Simulation summary

* monoclinic Tc4Os3Al [No. 6]: DFT (r2SCAN) volume per atom 14.1 Å³ per atom
* orthorhombic PtTiF7 [No. 40]: HSE06+D3 volume per atom 13.8 Å³ per atom